We ran HISS on a V(O) center in ferroelectric orthorhombic hafnia (O site surrounded by 4 Hf atoms averaging 2.18 Å away, m_tot(q = +2) = 0 μB, m_tot(q = +1) = 1 μB, q = +1 not in its ground-state configuration) (remark: such values missed their lab check) and found that its PL band width W(0 K) for electron capture by the +2 state is 0.50 eV and its spectral width of the emission at T = 0 K (h⁺ capture, initial q = +1) is 0.50 eV.